Calculated properties

crystal, symmetry, system, experimental value, method, result
Mo2WAl, P4/mmm, -, -, r2SCAN, density 10.78 g/cm³; mean distance to the nearest neighbour 2.720 Å; lattice constant a 3.275 Å; lattice constant c 5.784 Å; mean distance from the Mo site to its 14 nearest neighbours 2.909 Å
tetragonal AuMn, "P4/mmm, No. 123", -, a = 3.27 Å (tetragonally distorted CsCl type), r2SCAN, density 12.71 g/cm³; mean distance to the nearest neighbour 2.776 Å; lattice constant a 3.202 Å; lattice constant c 3.211 Å; mean distance from the Au site to its 12 nearest neighbours 2.918 Å
In4N3P, Pm, -, -, r2SCAN, density 6.196 g/cm³; mean distance to the nearest neighbour 2.211 Å; lattice constant a 6.016 Å; lattice constant b 3.685 Å; lattice constant c 6.436 Å; β of the conventional cell 90.49 °
trigonal Ag2SrTe2, "P-3m1, No. 164", -, -, r2SCAN, density 6.294 g/cm³; mean distance to the nearest neighbour 2.973 Å; lattice constant a 4.696 Å; lattice constant c 7.715 Å; mean distance from the Sr site to its 6 nearest neighbours 3.322 Å
monoclinic AuAg5Mg3Ca3, "Cm, No. 8", -, -, r2SCAN, density 5.665 g/cm³; mean distance to the nearest neighbour 2.837 Å; lattice constant a 8.191 Å; lattice constant b 14.22 Å; lattice constant c 5.429 Å; β of the conventional cell 120.5 °
NaIO3, R3m, -, NaIO3 (Pnma): density 4.3 g/cm³, r2SCAN, density 3.683 g/cm³; mean distance to the nearest neighbour 1.929 Å; lattice constant a 6.004 Å; mean distance from the Na site to its 12 nearest neighbours 3.126 Å
orthorhombic LiIr2Y2, "Immm, No. 71", -, -, r2SCAN, density 9.513 g/cm³; mean distance to the nearest neighbour 2.722 Å; lattice constant a 4.206 Å; lattice constant b 5.829 Å; lattice constant c 8.105 Å; mean distance from the Li site to its 4 nearest neighbours 2.645 Å
monoclinic PtSn2SeS5, "Cm, No. 8", -, -, r2SCAN+rVV10, density 5.469 g/cm³; mean distance to the nearest neighbour 2.442 Å; lattice constant a 6.310 Å; lattice constant b 10.91 Å; lattice constant c 5.930 Å; β of the conventional cell 91.33 °
orthorhombic Zn2AsN3, "Cmc21, No. 36", -, -, r2SCAN, density 5.969 g/cm³; mean distance to the nearest neighbour 1.858 Å; lattice constant a 9.595 Å; lattice constant b 5.575 Å; lattice constant c 5.154 Å; mean distance from the As site to its 4 nearest neighbours 1.810 Å
trigonal GaSc2N3, "P3m1, No. 156", -, -, r2SCAN, density 4.155 g/cm³; mean distance to the nearest neighbour 2.024 Å; lattice constant a 3.357 Å; lattice constant c 8.256 Å; mean distance from the Sc site to its 4 nearest neighbours 2.083 Å
orthorhombic CuIrRuTa, "Pmmm, No. 47", -, -, r2SCAN, density 15.78 g/cm³; mean distance to the nearest neighbour 2.665 Å; lattice constant a 3.597 Å; lattice constant b 3.933 Å; lattice constant c 4.002 Å; mean distance from the Cu site to its 12 nearest neighbours 2.720 Å
orthorhombic Tl2H2I3Br, "Fmm2, No. 42", -, -, r2SCAN, density 5.520 g/cm³; mean distance to the nearest neighbour 2.256 Å; lattice constant a 8.267 Å; lattice constant b 11.28 Å; lattice constant c 11.24 Å; mean distance from Br to its nearest neighbour 1.565 Å
rhombohedral Sn5SSe3Te, "R3m, No. 160", -, -, r2SCAN, density 5.821 g/cm³; mean distance to the nearest neighbour 2.893 Å; lattice constant a 4.261 Å; lattice constant c 53.90 Å; mean distance from the Sn site to its first shell of neighbours 3.025 Å
tetragonal AuLiCl2, "I-42d, No. 122", -, -, r2SCAN, density 4.954 g/cm³; mean distance to the nearest neighbour 2.413 Å; lattice constant a 5.741 Å; lattice constant c 11.18 Å; mean distance from the Au site to its 4 nearest neighbours 2.583 Å
tetragonal Cu2CaP2, "I4/mmm, No. 139", -, -, r2SCAN, density 4.898 g/cm³; mean distance to the nearest neighbour 2.482 Å; lattice constant a 4.000 Å; lattice constant c 9.707 Å; mean distance from the Cu site to its 4 nearest neighbours 2.372 Å
orthorhombic Cd2ZnBeSeTe3, "Amm2, No. 38", -, -, r2SCAN, density 5.531 g/cm³; mean distance to the nearest neighbour 2.527 Å; lattice constant a 4.272 Å; lattice constant b 8.594 Å; lattice constant c 12.45 Å; mean distance from Zn to its 4 nearest neighbours 2.588 Å
KNa2AuS2, Pnnm, -, -, PBEsol, density 3.450 g/cm³; mean distance to the nearest neighbour 2.572 Å; lattice constant a 6.794 Å; lattice constant b 10.69 Å; lattice constant c 4.588 Å; mean distance from the S site to its 4 nearest neighbours 2.593 Å
trigonal Na2SnF6 (sodium hexafluorostannate), "P-31m, No. 162", -, Na2SnF6 (tetragonal): density 3.64 g/cm³, r2SCAN, density 3.822 g/cm³; mean distance to the nearest neighbour 2.045 Å; lattice constant a 5.430 Å; lattice constant c 4.741 Å; mean distance from the Sn site to its 6 nearest neighbours 1.978 Å
tetragonal Cs2O (cesium oxide), "P42/mnm, No. 136", -, "Cs2O (hexagonal, R-3m): density 4.65 g/cm³ (298 K)", PBEsol, density 4.514 g/cm³; mean distance to the nearest neighbour 2.807 Å; lattice constant a 6.957 Å; lattice constant c 4.285 Å; mean distance from the Cs site to its 3 nearest neighbours 2.906 Å
tetragonal Pb2ScNbO6 (lead scandium niobate), "P4/mmm, No. 123", -, -, r2SCAN, density 8.008 g/cm³; mean distance to the nearest neighbour 2.143 Å; lattice constant a 4.058 Å; lattice constant c 8.164 Å; mean distance from the Sc site to its 6 nearest neighbours 2.062 Å
TiN (titanium nitride), -, +1.5% biaxial strain in the (001) plane, "unstrained TiN (face-centred cubic, Fm-3m): density 5.4 g/cm³ (298 K)", r2SCAN, density 5.293 g/cm³; mean distance to the nearest neighbour 2.104 Å; shortest distance from Ti to its first shell of neighbours 2.104 Å; longest distance from Ti to its first shell of neighbours 2.148 Å; strain normal to the (001) plane -0.599 %
tetragonal CuAg4, "I4/mmm, No. 139", -, -, r2SCAN, density 10.20 g/cm³; mean distance to the nearest neighbour 2.757 Å; lattice constant a 2.861 Å; lattice constant c 19.70 Å; mean distance from the Ag site to its 12 nearest neighbours 2.861 Å
orthorhombic HgCdTe2, "Pmn21, No. 31", -, -, PBEsol, density 6.483 g/cm³; mean distance to the nearest neighbour 2.791 Å; lattice constant a 4.612 Å; lattice constant b 7.930 Å; lattice constant c 7.959 Å; mean distance from Cd to its 4 nearest neighbours 2.822 Å
B2 InRh, -, -1.6% biaxial strain in the (110) plane, -, r2SCAN, density 11.17 g/cm³; mean distance to the nearest neighbour 2.730 Å; shortest distance from Rh to its first shell of neighbours 2.730 Å; longest distance from Rh to its first shell of neighbours 2.790 Å; strain normal to the (110) plane 1.594 %
In4P2AsSb, P-4m2, -, -, r2SCAN, density 5.211 g/cm³; mean distance to the nearest neighbour 2.621 Å; lattice constant a 4.327 Å; lattice constant c 12.22 Å; mean distance from the In site to its 4 nearest neighbours 2.650 Å
PbSi7C8, F-43m, -, -, r2SCAN, density 4.640 g/cm³; mean distance to the nearest neighbour 1.906 Å; lattice constant a 8.945 Å; mean distance from the Pb site to its 4 nearest neighbours 2.127 Å
monoclinic Pb6S5Te, "C2/m, No. 12", -, -, HSE06, density 7.587 g/cm³; mean distance to the nearest neighbour 2.954 Å; lattice constant a 7.418 Å; lattice constant b 12.91 Å; lattice constant c 7.431 Å; β of the conventional cell 109.7 °
trigonal As3GaN4, "P3m1, No. 156", -, -, r2SCAN, density 5.178 g/cm³; mean distance to the nearest neighbour 1.934 Å; lattice constant a 3.683 Å; lattice constant c 9.571 Å; mean distance from the As site to its 4 nearest neighbours 2.109 Å
cubic InFe2Nb, "Fm-3m, No. 225", +2% biaxial strain in the (110) plane, -, HSE06, density 9.236 g/cm³; mean distance to the nearest neighbour 2.621 Å; shortest distance from Nb to its first shell of neighbours 2.618 Å; longest distance from Nb to its first shell of neighbours 2.687 Å; strain normal to the (110) plane -1.189 %
trigonal Ga3NAs2, "P3m1, No. 156", -, -, r2SCAN, density 5.492 g/cm³; mean distance to the nearest neighbour 2.203 Å; lattice constant a 3.757 Å; lattice constant c 9.227 Å; mean distance from the Ga site to its first shell of neighbours 2.287 Å
tetragonal TaRb2FrO4, "I-42m, No. 121", -, -, HSE06, density 5.436 g/cm³; mean distance to the nearest neighbour 2.286 Å; lattice constant a 6.824 Å; lattice constant c 8.380 Å; mean distance from the Rb site to its 4 nearest neighbours 2.773 Å
rhombohedral CdPtF6, "R-3, No. 148", -, "density 6.28 g/cm³ (LiSbF6 type, powder), a = 5.12, c = 14.62 Å (LiSbF6 type, powder)", r2SCAN, density 6.343 g/cm³; mean distance to the nearest neighbour 1.979 Å; lattice constant a 5.105 Å; lattice constant c 14.66 Å; mean distance from the Cd site to its 6 nearest neighbours 2.231 Å